Q: What does PBE give for the (010) surface of BaCoMnGe2 (Fdd2) (10.6 Å film) (remark: doubtful)?
A: The electronic density of states near the Fermi level (within about 0.2 eV) is 0.731 states/eV per atom, the spin polarization ratio near the Fermi energy is -8.52 % and the maximum atom-resolved spin moment is 3.494 μ_B.

Task: estimate the PBEsol result for a (0 0 1) slab of BaNi<sub>2</sub>As<sub>2</sub> (C2/m) (film 11.9 angstroms in thickness).
Answer: electronic density of states near the Fermi level (within about 0.2 eV) 0.684 states/eV per atom

Q: What does PBEsol+D3(BJ)-ATM give for a nanosheet of 1T-titanium ditelluride (1-layer-thick film)?
A: The electronic density of states near the Fermi level (within about 0.2 eV) is 0.507 states/eV per atom.

Q: What does PBE give for a (0 0 1) slab of marcasite iron ditelluride (film 3.8 angstroms in thickness) (remark: doubtful)?
A: The electronic density of states near the Fermi level (within about 0.2 eV) is 0.942 states/eV per atom.

Q: What does PBEsol give for a (0 1 0) slab of TiNbSi<sub>4</sub> (P2<sub>1</sub>/m) (film 7.1 angstroms in thickness)?
A: The electronic density of states near the Fermi level (within about 0.2 eV) is 0.420 states/eV per atom.

Task: estimate the PBE result for a (10-10) slab of ordered Sn<sub>0.5</sub>Ge<sub>0.5</sub> (P6<sub>3</sub>/mmc) (film 17.8 angstroms in thickness) (remark: doubtful).
Answer: electronic density of states near the Fermi level (within about 0.2 eV) 0.448 states/eV per atom

Task: estimate the LDA result for a (10-10) slab of CoNi<sub>2</sub>Al<sub>3</sub> (P-3m1) (film 10.5 angstroms in thickness).
Answer: electronic density of states near the Fermi level (within about 0.2 eV) 0.652 states/eV per atom

Q: What does vdW-DF-C09 give for BiVS<sub>2</sub>Se<sub>2</sub> (Pm) (remark: doubtful)?
A: The electronic density of states near the Fermi level (within about 0.2 eV) is 0.207 states/eV per atom.

Task: estimate the PBEsol result for a (0 0 1) slab of C54-titanium disilicide (film 10.6 angstroms in thickness).
Answer: electronic density of states near the Fermi level (within about 0.2 eV) 0.557 states/eV per atom

Q: What does PW91 give for Fe<sub>2</sub>Co<sub>3</sub> (I4/mmm)?
A: The electronic density of states near the Fermi level (within about 0.2 eV) is 0.671 states/eV per atom, the spin polarization ratio near the Fermi energy is -57.60 % and the maximum atom-resolved spin moment is 2.795 μ_B.

Q: What does PBE give for the (110) surface of V2FePd (P4/mmm) (7.6 Å film) (remark: doubtful)?
A: The electronic density of states near the Fermi level (within about 0.2 eV) is 1.110 states/eV per atom.

Q: What does PBE give for dihafnium silicide (Hf<sub>2</sub>Si) (I4/mcm)?
A: The electronic density of states near the Fermi level (within about 0.2 eV) is 0.402 states/eV per atom.

Task: estimate the LDA result for a (1 1 0) slab of Mn<sub>2</sub>ZnAl (P4/mmm) (film 3.8 angstroms in thickness).
Answer: electronic density of states near the Fermi level (within about 0.2 eV) 1.156 states/eV per atom, spin polarization ratio near the Fermi energy -45.72 % and maximum atom-resolved spin moment 3.317 μ_B

Task: estimate the PBE result for a (1 1 0) slab of CaF2-type platinum dialuminide (film 10.4 angstroms in thickness).
Answer: electronic density of states near the Fermi level (within about 0.2 eV) 0.458 states/eV per atom

Q: What does PBE give for the (110) surface of PtCuAl4 (Cmme) (8.9 Å film)?
A: The electronic density of states near the Fermi level (within about 0.2 eV) is 0.396 states/eV per atom.

Q: What does r2SCAN give for a (1 1 0) slab of Ta<sub>2</sub>W<sub>2</sub>TiC<sub>5</sub> (I4/mmm) (film 4.4 angstroms in thickness)?
A: The electronic density of states near the Fermi level (within about 0.2 eV) is 0.413 states/eV per atom.